First-principles data

Compound	Symmetry	Theory	Result
LuSBr	Pmmn, No. 59	HSE06	theoretical least direct gap 3.80 eV
anhydrite (calcium sulfate)	Cmcm, No. 63	GW (G0W0 from r2SCAN)	theoretical band gap 9.71 eV
NH4SnN2I3	R3m, No. 160	HSE06	theoretical band gap 2.53 eV
Cs2ZrO3	Cmcm	r2SCAN	net moment 0.00 μB per atom